formula; space group; system; functional; remark; surface energy per unit area [J/m²]
CaTi2WO8; C2/m; (010) surface, 9.6 Å film; MACE-MPA-0 (machine-learned potential); -; 0.81
RuNi₄Al₅ (110); P4/m, no. 83; 13.6-Å-thick slab; DFT (LDA); doubtful: it includes the strain energy of another functional's geometry; 2.59